DFT results

- monoclinic LaRb3Cl6 (010) surface in No. 12, slab thickness = 12.0 Å: DFT-HSE06 surface energy per unit area 0.14 J m⁻²
- orthorhombic In2TeMoO8 (010) surface in No. 65, slab thickness = 10.4 Å: GAM (remark: doubtful: it includes the strain energy of another functional's geometry) surface energy per unit area 0.29 J m⁻²
- CsO in Cmce, (110) surface, 10.6 Å film: DFT-PBEsol surface energy per unit area 0.21 J m⁻²
- monoclinic Zn4Ba3Ge2 (110) surface in No. 12, slab thickness = 4.1 Å: PET-MAD-S 1.6 (machine-learned potential) surface energy per unit area 0.56 J m⁻²
- tetragonal Cu2NiTi (001) surface in No. 129, slab thickness = 10.4 Å: EAM (force field) surface energy per unit area 1.57 J m⁻²
- Y2AuAg3 in P4mm, (110) surface, 5.2 Å film: DFT-HSE06 (remark: doubtful: it includes the strain energy of another functional's geometry) surface energy per unit area 0.97 J m⁻²
- tetragonal AlTiZrSc (100) surface in No. 129, slab thickness = 10.4 Å: WC (remark: doubtful: it includes the strain energy of another functional's geometry) surface energy per unit area 1.68 J m⁻²
- tetragonal CuAu3 (100) surface in No. 139, slab thickness = 7.9 Å: MACE-MPA-0 (machine-learned potential) surface energy per unit area 0.93 J m⁻²
- tetragonal SnS (tin(II) sulfide) in No. 87, (100) slab, slab thickness = 5.5 Å: HISS (remark: doubtful: it includes the strain energy of another functional's geometry) surface energy per unit area 0.06 J m⁻²
- Ta6Cr5Mn in Immm, (001) surface, 13.0 Å film: DFT-PBEsol surface energy per unit area 3.12 J m⁻²
- rhombohedral Co3V (0001) surface in No. 166, slab thickness = 13.9 Å: r2SCAN+rVV10 (remark: doubtful: it includes the strain energy of another functional's geometry) surface energy per unit area 2.20 J m⁻²
- tetragonal Sn2Nb (001) surface in No. 139, slab thickness = 18.5 Å: SOGGA (remark: doubtful: it includes the strain energy of another functional's geometry) surface energy per unit area 1.27 J m⁻²
- tetragonal Pt2Nb (110) surface in No. 139, slab thickness = 9.6 Å: r2SCAN+rVV10+SOC (remark: doubtful: it includes the strain energy of another functional's geometry) surface energy per unit area 2.18 J m⁻²
- tetragonal CoV7 (100) surface in No. 139, slab thickness = 6.2 Å: MACE-MPA-0 (machine-learned potential) surface energy per unit area 2.43 J m⁻²
- orthorhombic InAu2Mg3 (110) surface in No. 26, slab thickness = 7.9 Å: DFT-r2SCAN surface energy per unit area 1.01 J m⁻²
- tetragonal RuMo8 (110) surface in No. 139, slab thickness = 19.8 Å: WC (remark: doubtful: it includes the strain energy of another functional's geometry) surface energy per unit area 3.13 J m⁻²
- Y4RuNi3 in P4/mmm, (110) surface, 7.1 Å film: DFT-r2SCAN surface energy per unit area 1.42 J m⁻²
- tetragonal AlIr2ZrCa (100) surface in No. 119, slab thickness = 8.4 Å: r2SCAN+SOC (remark: doubtful: it includes the strain energy of another functional's geometry) surface energy per unit area 1.46 J m⁻²
- tetragonal Rb (rubidium) in No. 139, (001) slab, slab thickness = 16.0 Å: HISS (remark: doubtful: it includes the strain energy of another functional's geometry) surface energy per unit area 0.09 J m⁻²
- orthorhombic MoW4Nb (010) surface in No. 38, slab thickness = 6.3 Å: DFT-PBEsol (remark: doubtful: the cells may differ in a second way, such as a distortion that only some of them made, so their differences needn't come from the stated change) surface energy per unit area 4.03 J m⁻²
- hexagonal Sn3Co2RuSc3 (10-10) surface in No. 189, slab thickness = 12.8 Å: DFT-PBEsol surface energy per unit area 1.65 J m⁻²
- Rh3In in Pmmn, (100) surface, 4.5 Å film: r2SCAN+SOC (remark: doubtful: it includes the strain energy of another functional's geometry) surface energy per unit area 1.43 J m⁻²
- tetragonal Pd7ZrAs2 (100) surface in No. 139, slab thickness = 6.1 Å: DFT-HSE06 (remark: doubtful: it includes the strain energy of another functional's geometry) surface energy per unit area 1.25 J m⁻²
- tetragonal GaFeZr4 (110) surface in No. 124, slab thickness = 13.7 Å: DFT-r2SCAN surface energy per unit area 1.56 J m⁻²
- hexagonal Ni2Y2Te (11-20) surface in No. 187, slab thickness = 6.0 Å: DFT-PBEsol surface energy per unit area 1.26 J m⁻²
- rhombohedral Sn4AgAu2 (10-11) surface in No. 166, slab thickness = 11.6 Å: DFT (LDA) (remark: doubtful: it includes the strain energy of another functional's geometry) surface energy per unit area 0.73 J m⁻²
- LaAu4 in I4/mmm, (001) surface, 4.8 Å film: PET-OMat-S (machine-learned potential) surface energy per unit area 0.74 J m⁻²
- tetragonal CuPt4 (110) surface in No. 87, slab thickness = 8.6 Å: DFT-r2SCAN surface energy per unit area 2.27 J m⁻²
- trigonal Zn2Sc2O5 (10-10) surface in No. 164, slab thickness = 11.0 Å: DFT-HSE06 surface energy per unit area 1.14 J m⁻²
- rhombohedral YLaPS (11-20) surface in No. 160, slab thickness = 10.1 Å: DFT-r2SCAN surface energy per unit area 1.29 J m⁻²
- tetragonal Al2Ti2Hf (100) surface in No. 127, slab thickness = 11.1 Å: optB88-vdW (remark: doubtful: it includes the strain energy of another functional's geometry) surface energy per unit area 2.06 J m⁻²
- tetragonal Al5Co4Rh (110) surface in No. 123, slab thickness = 8.1 Å: r2SCAN+rVV10 (remark: doubtful: it includes the strain energy of another functional's geometry) surface energy per unit area 2.57 J m⁻²